First-principles data

TaSn [Immm, no. 71], (0 3 1) slab
functional: r2SCAN
surface energy σ: 0.8 J m⁻²

β-Ga2Se3 [Cc]
functional: py-sc-fermi, on r2SCAN's energies with HSE06's band edges
Fermi energy EF above the valence band maximum at 700 K: 0.57 eV
log10 of the free hole concentration in cm⁻³ at 700 K: 16.0

wurtzite-stannite Cu₂MgSiS₄, Alᵢ defect
functional: the study of a defect (r2SCAN, against HSE06's band edges)
defect formation energy for a midgap Fermi level, minimized over the allowed atomic chemical potentials: 5.40 eV
interstitial E_f at EF = Eg/2 (elemental chemical potential): 3.26 eV

Bi₂Si₂O₇ [C2/m, no. 12], (0 1 0) slab
functional: r2SCAN
surface energy σ: 0.5 J m⁻²

Ni5Cu3 [R-3m], (0001) surface
functional: r2SCAN
oxygen adsorption energy calculated with the r²SCAN functional: -0.07 eV
carbon adsorption energy calculated with the r²SCAN functional: 2.11 eV
carbon adsorption energy minus oxygen adsorption energy with the r2SCAN meta-GGA functional: 2.186 eV

Sc₃GeS₂ [Immm, no. 71]
functional: r2SCAN
bulk modulus B: 94 GPa

mackinawite (FeS) [P4/nmm, no. 129], no spin
functional: r2SCAN
formation energy per atom: -0.3 eV per atom
measured: FeS (pyrrhotite-α): formation enthalpy = -100 kJ/mol (298 K)

Cu₂ZnSnTeSe₃ [P1, no. 1], face: (2 0 3)
functional: a search for surface states (r2SCAN+rVV10)
remark: may differ on a face or cut of like energy; a narrow gap among heavy atoms, without spin-orbit coupling
computed total in-gap energy width of surface states: 0.12 eV